DFT results

formula  symmetry  system  method  result
ordered W$_{0.5}$Mo$_{0.5}$S$_{0.5}$Se$_{1.5}$  No. 6  uniaxial strain ε = -1.6% along [010]  MACE-MPA-0+D3(BJ) (machine-learned potential)  energy relative to the unstrained cell 3.247 meV/atom; uniaxial stress, positive in tension -3.281 GPa
Ca4Zn2N2AsP  Pm  -  HSE06 hybrid DFT  density 3.643 g/cm³; mean distance to the nearest neighbour 2.206 Å; lattice constant a 6.691 Å; lattice constant b 3.809 Å; lattice constant c 7.960 Å; β of the conventional cell 107.3 °